compound  symmetry  case  method  remark  result
Al4Sn  I4/mmm, tetragonal  -  DFT-PBE  -  theoretical electronic band gap 0.0 eV
CuScO2  P63/mmc  on the lattice of CuInO2  DFT (LDA)  -  ⟨dNN⟩ 1.916 Å; ⟨d⟩ from the Sc site to its 6 NNs 2.149 Å
1T-GeSe2  -  lattice parameters set to SnSe2 values  DFT (LDA)  doubtful  D(E) averaged from about 0.2 eV below to about 0.2 eV above EF 0.366 states/eV per atom
pyrochlore TaAgO3  -  (110) biaxial strain, ε = -2.4%  GLLB-SC  -  theoretical minimum vertical band gap 3.007 eV
Sn5GeSi10  P2  +2% biaxial strain in the (100) plane, other dimensions held  DFT (LDA)  -  ΔE vs. the undeformed cell 9.570 meV per atom; average in-plane stress (tensile positive) 3.042 GPa
GeBi2Sb2Te7  P-3m1, trigonal  (0001) biaxial strain, ε = +1%  rev-vdW-DF2  -  ΔE vs. the undeformed cell 1.180 meV per atom; average in-plane stress (tensile positive) 0.675 GPa
Hf2S3Se  -  2D sheet  DFT-PBE  -  electron affinity χ 5.1 eV
VZr  Cmmm, orthorhombic  -  vdW-DF-cx  not the ground state  magnetic moment per atom 0.4 Bohr magnetons per atom